Simulation summary

1. α-cristobalite SiO₂(101) with 4.9 Q³ silanols/nm², C atom (in a molecule with no bond to the surface; bonded to H, O and 2 C) of intact adsorbed iPrOH, coverage 0.61 per nm²: r2SCAN+rVV10 d_C-H 1.10 angstrom, d_C-O 1.45 angstrom, smallest bonded C–C distance 1.51 angstrom, maximum C–C bond length 1.52 angstrom, height relative to the topmost heavy atom of the surface before adsorption 2.4 angstrom
2. clean Cu(111), C atom (bonded to 3 H and P; one of 3 alike) of intact adsorbed PMe3, coverage 1.14 per nm²: r2SCAN+rVV10 d_C-H 1.09 angstrom, d_C-P 1.83 angstrom, height relative to the topmost heavy atom of the surface before adsorption 3.2 angstrom
3. hydroxylated α-Al₂O₃ (0001) facet with bridge-bonded OH at a surface concentration of 15.3/nm², C atom (in C3H9Si; bonded to 3 H and Si; one of 3 alike) of the adsorbed product of the step O-H* + SiMe3Cl → O-SiMe3* + HCl, coverage 0.73 per nm²: r2SCAN+rVV10 (remark: the product may have lower forms) d_C-H 1.09 angstrom, d_C-Si 1.88 angstrom, height relative to the topmost heavy atom of the surface before adsorption 2.6 angstrom
4. amorphous HfO₂ surface at a coverage of 6.7 OH per nm², C atom (in CHO2; bonded to H and 2 O) of reacted HCOOH (split into CHO2 (on Hf) and H (on O)), coverage 0.84 per nm²: r2SCAN+rVV10 (remark: one small patch, and a learned potential made the glass; other products may be lower) d_C-H 1.10 angstrom, shortest C–O bond length 1.25 angstrom, longest C–O bond length 1.26 angstrom, height relative to the topmost heavy atom of the surface before adsorption -0.7 angstrom
5. amorphous Si₃N₄ with areal densities of 4.3 × 10¹⁴ NH₂/cm² and 4.3 × 10¹⁴ NH/cm², C atom (bonded to 3 H and C; one of 2 alike) of intact adsorbed AlMe2(OiPr), coverage 0.86 per nm²: r2SCAN+rVV10 (remark: one small patch, and a learned potential made the glass; the surface is metastable, as it has a lower form) d_C-H 1.09 angstrom, r(C-C) 1.52 angstrom, height relative to the topmost heavy atom of the surface before adsorption 1.5 angstrom
6. Si(100)-(2×1):F with F–Si–Si–F dimers, C atom (in C7H5CoO2; bonded to H, 2 C and Co; one of 5 alike) of reacted CoCp(CO)2 (inserted into a surface Si-Si bond), coverage 0.85 per nm²: r2SCAN+rVV10 (remark: other products may be lower) d_C-H 1.08 angstrom, smallest bonded C–C distance 1.42 angstrom, maximum C–C bond length 1.43 angstrom, d_C-Co 2.06 angstrom, height relative to the topmost heavy atom of the surface before adsorption 2.0 angstrom
7. clean Rh(111), C atom (bonded to H and 2 C, and to 2 Rh of the surface) of intact adsorbed Ru(EtCp)2, coverage 1.01 per nm²: r2SCAN+rVV10 (remark: partly dissociated, with a bond stretched by over 18%) d_C-H 1.15 angstrom, smallest bonded C–C distance 1.44 angstrom, maximum C–C bond length 1.47 angstrom, shortest C–Rh_surf bond distance 2.18 angstrom, longest C–Rh bond length to the surface 2.24 angstrom, height relative to the topmost heavy atom of the surface before adsorption 1.8 angstrom
8. OH-terminated m-ZrO₂(1̄11) (4.5 bridging OH nm⁻²), C atom (in C9H24HfN3; bonded to 2 H, N and C; one of 3 alike) of the adsorbed product of the step O-H* + Hf(NEtMe)4 → O-Hf(NEtMe)3* + HNEtMe, coverage 0.75 per nm²: r2SCAN+rVV10 (remark: the product may have lower forms) d_C-H 1.10 angstrom, d_C-N 1.47 angstrom, r(C-C) 1.52 angstrom, height relative to the topmost heavy atom of the surface before adsorption 1.8 angstrom
9. gaseous acetone, C atom (bonded to 3 H and C; one of 2 alike), isolated molecule: r2SCAN+rVV10 d_C-H 1.09 angstrom, r(C-C) 1.51 angstrom
10. gaseous propane (C3H8), C atom (bonded to 2 H and 2 C), isolated molecule: r2SCAN+rVV10 d_C-H 1.09 angstrom, r(C-C) 1.52 angstrom
11. bare Ru(0001), C atom (in C6H5S; bonded to H and 2 C, and to Ru of the surface; C-C 1.43 to 1.44 Å, C-surface Ru 2.55 Å; one of 2 alike) of reacted PhSH (split into C6H5S (on Ru) and H (on Ru)), coverage 0.99 per nm²: r2SCAN+rVV10 (remark: other products may be lower) d_C-H 1.09 angstrom, height relative to the topmost heavy atom of the surface before adsorption 2.2 angstrom
12. clean NiSi(010) surface (indexed in Pnma with b as the shortest axis), C atom (bonded to H and 2 C, and to Ni of the surface; one of 2 alike) of intact adsorbed pyridine, coverage 0.89 per nm²: r2SCAN+rVV10 (remark: the thin slab distorts; the surface is metastable, as it has a lower form) d_C-H 1.08 angstrom, smallest bonded C–C distance 1.39 angstrom, maximum C–C bond length 1.48 angstrom, C(adsorbate)-Ni(surface) bond distance 2.10 angstrom, height relative to the topmost heavy atom of the surface before adsorption 2.2 angstrom